{"compound": "AlGeO₄B", "space_group": "Pnma", "method": "r2SCAN meta-GGA", "density [g/cm³]": 3.79, "energy above competing phases [meV/atom]": 21, "cohesive energy [eV/atom]": 6.06}
{"compound": "Na₂NO₄H", "space_group": "Cm", "method": "r2SCAN+rVV10", "density [g/cm³]": 2.21, "energy above competing phases [meV/atom]": 24, "cohesive energy [eV/atom]": 3.78}
{"compound": "Na3SbF2", "space_group": "P-3m1", "method": "r2SCAN meta-GGA", "density [g/cm³]": 3.78, "energy above competing phases [meV/atom]": 76, "cohesive energy [eV/atom]": 3.30, "states at Fermi level [per eV per atom]": 0.07}
{"compound": "SnGaSr₂", "space_group": "C2/m", "method": "r2SCAN meta-GGA", "density [g/cm³]": 4.57, "energy above competing phases [meV/atom]": 50, "cohesive energy [eV/atom]": 3.08, "states at Fermi level [per eV per atom]": 0.44}
{"compound": "Ga₃BeOs₂Ti₃", "space_group": "P6̄2m", "method": "r2SCAN meta-GGA", "density [g/cm³]": 9.42, "energy above competing phases [meV/atom]": 144, "cohesive energy [eV/atom]": 5.19, "states at Fermi level [per eV per atom]": 0.39}
{"compound": "Na2GaAlSi2O8", "space_group": "P-4", "method": "r2SCAN meta-GGA", "density [g/cm³]": 2.88, "energy above competing phases [meV/atom]": 7, "cohesive energy [eV/atom]": 5.65}
{"compound": "SnO", "space_group": "Pmn21", "method": "r2SCAN+rVV10", "density [g/cm³]": 5.88, "energy above competing phases [meV/atom]": 130, "cohesive energy [eV/atom]": 4.49, "experiment": "SnO (P4/nmm): cohesive energy = 837.1 kJ/mol (standard enthalpy of atomisation at 298 K); SnO (tP4, P4/nmm): density = 6.45 g/cm³"}
{"compound": "HfSc₂Se₄", "space_group": "Cmmm", "method": "r2SCAN meta-GGA", "density [g/cm³]": 6.16, "energy above competing phases [meV/atom]": 20, "cohesive energy [eV/atom]": 5.27, "states at Fermi level [per eV per atom]": 0.47}
{"compound": "HgCu₄RbP₂", "space_group": "I4/mmm", "method": "r2SCAN meta-GGA", "density [g/cm³]": 5.11, "energy above competing phases [meV/atom]": 233, "cohesive energy [eV/atom]": 2.94, "states at Fermi level [per eV per atom]": 0.42}
{"compound": "BeSrAsH", "space_group": "P3m1", "method": "r2SCAN meta-GGA", "density [g/cm³]": 4.38}
{"compound": "InTi₄MgC₂", "space_group": "P6̄m2", "method": "r2SCAN meta-GGA", "density [g/cm³]": 4.81, "energy above competing phases [meV/atom]": 16, "states at Fermi level [per eV per atom]": 0.48}
{"compound": "Sr2Ge", "space_group": "Fm-3m", "method": "r2SCAN meta-GGA", "density [g/cm³]": 3.68, "energy above competing phases [meV/atom]": 7, "cohesive energy [eV/atom]": 3.13}
{"compound": "GaSr₂H₇", "space_group": "P4₂/m", "method": "r2SCAN+rVV10", "density [g/cm³]": 3.23, "energy above competing phases [meV/atom]": 62, "cohesive energy [eV/atom]": 2.71}
{"compound": "HfBCl", "space_group": "R3m", "method": "r2SCAN+rVV10", "density [g/cm³]": 8.27, "cohesive energy [eV/atom]": 6.27, "states at Fermi level [per eV per atom]": 0.156}
{"compound": "MgScH₄", "space_group": "P4/mmm", "method": "r2SCAN meta-GGA", "density [g/cm³]": 2.30, "energy above competing phases [meV/atom]": 55, "states at Fermi level [per eV per atom]": 0.19}
{"compound": "vacancy-ordered double perovskite TiRb₂Br₆", "method": "r2SCAN meta-GGA", "density [g/cm³]": 3.93, "energy above competing phases [meV/atom]": -59, "cohesive energy [eV/atom]": 3.28}